DFT results

Q: What does r2SCAN+rVV10 give for the reaction N-H* + B2H6 → N-B2H5* + H2 (first ligand exchange) on β-Si3N4(0001) surface with 6.0 NH2/nm² and 6.0 NH/nm² (surface cell area 1.50 nm²) (remark: other bonds change too; the saddle covers only a later part of the step)?
A: The q_Bader of the reacting B atom at the TS is 2.02 e.

Q: What does r2SCAN+rVV10 give for the reaction O-BCl2* + H2O + H2O → O-BCl(OH)* + HCl + H2O (co-reactant's ligand exchange; following O-H* + BCl3 → O-BCl2* + HCl; the grafted B is bonded to one O of the surface) on silanol-terminated SiO2(101) in the α-cristobalite structure, αOH = 4.9 OH/nm² (single silanols only) (surface cell area 1.63 nm²)?
A: The q_Bader of the reacting B atom at the TS is 2.29 e and the q_Bader of the reacting Cl atom at the TS is -0.66 e.

Task: estimate the r2SCAN+rVV10 result for the reaction HBpin → B(pin)* + H* (HBpin = pinacolborane) on Cu(111) (clean surface) (0.88 nm² surface unit cell).
Answer: Bader partial charge on the reacting B atom in the transition-state structure 1.62 e and Bader partial charge on the reacting H atom in the transition-state structure -0.24 e

Task: estimate the r2SCAN+rVV10 result for the reaction F* + BF2* → BF3 (ligand's removal by a reducing agent's fragment; following BF3 → BF2* + F*; the grafted B is bonded to one Ru of the surface) on clean (0001) surface of Ru (surface cell area 1.01 nm²).
Answer: q_Bader of the reacting B atom at the TS 1.65 e